Computed values

Compound, Space group, System, Method, Remark, Result
TaV3, Fm-3m, -, HSE06, -, softest optical mode frequency at q = 0 (negative if unstable) 162.3 1/cm
Zr2Rh2AsP, P-4m2, -, SevenNet-0 (machine-learned potential), -, softest optical mode frequency at q = 0 (negative if unstable) 43.24 1/cm
Ti2Cu4Ni2B, I4/mmm, -, SevenNet-l3i5 (machine-learned potential), -, softest optical mode frequency at q = 0 (negative if unstable) -121.3 1/cm
CoPdAgIn, Pmmm, -, MACE-MPA-0 (machine-learned potential), -, softest optical mode frequency at q = 0 (negative if unstable) 73.52 1/cm
PbGe3Se2Te2, Cm, -, PET-OMat-S (machine-learned potential), -, softest optical mode frequency at q = 0 (negative if unstable) 44.19 1/cm
C15 TaCo2, Fd-3m, -, SevenNet-0 (machine-learned potential), -, softest optical mode frequency at q = 0 (negative if unstable) 57.11 1/cm
Na2GeBr2Cl2, Cmmm, -, AM05, -, softest optical mode frequency at q = 0 (negative if unstable) 30.47 1/cm
In2GaAlAs4, R3m, -, PBEsol, -, softest optical mode frequency at q = 0 (negative if unstable) 36.92 1/cm
WMoSi4C6, P3m1, -, MACE-MPA-0 (machine-learned potential), -, softest optical mode frequency at q = 0 (negative if unstable) 66.36 1/cm
ScTa2Zn6, P6/mmm, -, PET-OMat-S (machine-learned potential), -, softest optical mode frequency at q = 0 (negative if unstable) 79.82 1/cm
In3GaP2Sb2, R3m, under biaxial strain of +1.2% in the (0001) plane, r2SCAN, -, softest optical mode frequency at q = 0 (negative if unstable) 32.53 1/cm
Ag2ZnSiS2Se2, C2, -, PBEsol, -, softest optical mode frequency at q = 0 (negative if unstable) 43.53 1/cm
Zn4STe3, C2/m, -, PET-OMat-S (machine-learned potential), -, softest optical mode frequency at q = 0 (negative if unstable) -70.21 1/cm
Cd3MgS2Te2, P3m1, external pressure of 6 GPa, PBEsol, -, softest optical mode frequency at q = 0 (negative if unstable) 12.12 1/cm
LiInTe2, P-3m1, -, PBEsol, -, softest optical mode frequency at q = 0 (negative if unstable) 86.03 1/cm
W2Cr3Fe, Amm2, on the lattice of W2Cr3Mo, r2SCAN, doubtful, softest optical mode frequency at q = 0 (negative if unstable) 115.3 1/cm
YCu4Zn2, I4/mmm, -, PBEsol, -, softest optical mode frequency at q = 0 (negative if unstable) 102.0 1/cm; phonon-limited basal-plane resistivity at 300 K 14.14 micro-ohm cm; phonon contribution to the c-axis resistivity at 300 K 14.20 micro-ohm cm; e-ph coupling constant 0.388; electron MFP at 300 K 7.944 nm
TiGaSi, Cmcm, under biaxial strain of +2.4% in the (001) plane, PBEsol, -, softest optical mode frequency at q = 0 (negative if unstable) 100.8 1/cm
CdHgTe2, P-4m2, external pressure of 8 GPa, PET-OMAD-S (machine-learned potential), -, softest optical mode frequency at q = 0 (negative if unstable) -37.47 1/cm
NaAlI4, I-4, cell parameters taken from CuAlI4, LDA, -, softest optical mode frequency at q = 0 (negative if unstable) 34.83 1/cm
Nb2WAl3, R-3m, -, HSE06, -, softest optical mode frequency at q = 0 (negative if unstable) 81.89 1/cm
InHCl, I4/mmm, external pressure of 4 GPa, HISS, -, softest optical mode frequency at q = 0 (negative if unstable) 35.37 1/cm
CuBC4N4, P-43m, uniaxial strain ε = -3% along [001], r2SCAN, -, softest optical mode frequency at q = 0 (negative if unstable) 79.73 1/cm; average ε∞ 3.128; long-wavelength index of refraction (isotropic average) 1.769; birefringence (ne − no) -0.032
NaCuC2, P4/mmm, -, LDA+SOC, -, softest optical mode frequency at q = 0 (negative if unstable) 95.16 1/cm